## silicon carbodiimide nitride in Aea2, orthorhombic, Ti_i center
DFT-HSE06 results
remark: a lower state may be missing; a charge may not be stable; the carriers may be the host's own; this method missed its lab check
lowest thermodynamically stable charge state: -3 e

## ordered AlSb0.125As0.875 in F-43m, cubic, H_As center, ordered alloy, 24g Wyckoff site, 4-fold Al coordination, average bond length 2.47 Å
DD-RSH-CAM results
remark: a charge may not be stable
lowest thermodynamically stable charge state: -2 e